r²SCAN+rVV10 gives TlCaBiCl6 in P-31c a mean Bader basin volume (Tl) of 32.9 Å³, a mean Bader basin volume (Ca) of 13.2 Å³, a mean Bader basin volume (Bi) of 20.4 Å³ and a mean Bader basin volume (Cl) of 35.4 Å³.